## ScHfGe4 [Amm2], (010) surface, 5.7 Å film
r2SCAN+SOC results
remark: doubtful: the cells may differ in a second way, such as a distortion that only some of them made, so their differences needn't come from the stated change
density of states within about 0.2 eV of the Fermi level: 0.686 states/eV per atom

## intermetallic Sr$_6$PdNi [P$\bar{3}$1c, no. 163], neutral Ni on the Pd site (NiPd), 32-atom host supercell
DFT-PBEsol results
remark: doubtful
net spin moment of the cell: 0.449 μB
largest spin moment on one atom: 0.008 μB

## intermetallic W$_2$MoAl [P4$_2$/mmc, no. 131]
DFT-PBEsol results
density of states within about 0.4 eV of the Fermi level: 0.405 states/eV per atom

## silver hafnium chloride (Ag$_2$HfCl$_6$) [P$\bar{3}$1m, no. 162], freestanding sheet, 3-layer stack
rVV10 results
ionization energy: 6.96 eV

## intermetallic Ti$_2$TaMo$_6$ (100) surface [C2/m, no. 12], t$_{film}$ = 7.7 Å
vdW-DF2 results
remark: doubtful: it includes the strain energy of another functional's geometry
surface energy: 2.33 J/m2

## fluorite protactinium dioxide, substitutional Nb impurity at the Pa site (NbPa), 1 in every 8 substituted
LDA+U results
density of states within about 0.4 eV of the Fermi level: 1.056 states/eV per atom

## BaSr2RhO5 [Immm], In substituting for Rh, 1 in 4
MACE-MPA-0 (machine-learned potential) results
substitution energy: -1.13 eV

## Ti6GaSn2 [P31m], neutral Sn interstitial, 27-atom cell
DFT-PBEsol results
density of states within about 0.4 eV of the Fermi level: 0.953 states/eV per atom

## AgAsO$_3$ [R$\bar{3}$, no. 148], substitutional Li impurity at the Ag site (LiAg), 1 in every 8 substituted
r2SCAN0 results
calculated widest gap near the Fermi level: 3.426 eV
calculated gap between filled and empty levels: 3.426 eV

## Cr2Nb2C3Si [P3m1]
PET-OMat-S (machine-learned potential) results
bulk modulus: 209 GPa

## CaRuZn [C2/m], Mg substituting for Ca, 1 in 12
SG4 results
remark: doubtful: it includes the strain energy of another functional's geometry
substitution energy: 0.09 eV

## WAl12 [Im-3], Ge substituting for W, 1 in 4
v2-sregTM results
density of states within about 0.4 eV of the Fermi level: 0.324 states/eV per atom

## nickel nitride (Ni$_8$N) [Fm$\bar{3}$m, no. 225], substitutional Pd impurity at the Ni site (PdNi) (13-fold site), 1 in every 32 substituted
PET-OMat-S (machine-learned potential) results
substitution energy: 0.46 eV

## silver niobium sulfide (Ag$_3$NbS$_4$) [P$\bar{4}$3m, no. 215], substitutional Cd impurity at the Ag site (CdAg), 1 in every 12 substituted
DFT-r2SCAN results
net spin moment of the cell: 1 μB
largest spin moment on one atom: 0.279 μB

## intermetallic ScPdGa$_4$ [P2$_1$/m, no. 11], neutral Pd on the Ga site (PdGa) (6-fold site), 24-atom host supercell
HSE12s results
density of states within about 0.4 eV of the Fermi level: 0.274 states/eV per atom

## ordered Sr$_{0.5}$Ca$_{0.5}$ZnSi (11$\bar{2}$0) surface [P$\bar{3}$m1, no. 164], t$_{film}$ = 6.3 Å
DFT-HSE06 results
remark: doubtful: it includes the strain energy of another functional's geometry
surface energy: 1.15 J/m2

## AlGa$_2$P$_2$As [Pmm2, no. 25]
revPBE0 results
calculated widest gap near the Fermi level: 2.681 eV
calculated gap between filled and empty levels: 2.681 eV

## Mg3Hf2TiPd6 [Cmmm]
DFT-HSE06 results
density of states within about 0.4 eV of the Fermi level: 0.477 states/eV per atom

## Y2HfGa2 [P4/mbm]
PET-OMAD-S (machine-learned potential) results
volume: 22.6 Å³/atom

## Bi$_2$S$_2$Se [R$\bar{3}$m, no. 166], freestanding sheet, 2-layer stack
HSE06+D3 results
cleavage energy: 0.23 J/m2

## beryllium zinc selenide (BeZnSe$_2$) [P$\bar{4}$m2, no. 115]
DFT-HSE06 results
calculated widest gap near the Fermi level: 3.508 eV
calculated gap between filled and empty levels: 3.508 eV

## scandium aluminum germanide (Sc$_2$Al$_3$Ge$_2$), film, in (100) orientation,, approximately 10 Å thick, indexed in the ordered unit cell, with Mg on the outermost Al sites
DFT-HSE06 results
calculated band gap: 0.00 eV

## ordered Sc$_{0.75}$In$_{0.25}$N [Cmmm, no. 65], neutral N monovacancy (VN) (site 1 of 4), 32-atom host supercell
DFT-HSE06 results
calculated widest gap near the Fermi level: 1.159 eV
calculated gap between filled and empty levels: 0.000 eV

## barium platinum antimonide (BaPt$_2$Sb$_2$) [C2/m, no. 12], (110) slab, t$_{film}$ = 19.1 Å
DFT (LDA) results
remark: doubtful: it includes the strain energy of another functional's geometry
surface energy: 0.93 J/m2